VCo3 (space group P63/mmc), (0001) surface, 18.0 Å film
functional: PBEsol
remark: doubtful
computed bandgap: 0.0 eV

WTa3 (space group P4/mmm, No. 123)
functional: HSE06
computed bandgap: 0.0 eV

CaRu4Sn6 (space group I-42m), (001) surface, 4.9 Å film
functional: PBEsol
computed bandgap: 0.0 eV

CrMo2TiC4 (space group Pmm2, No. 25)
functional: PBEsol
computed bandgap: 0.0 eV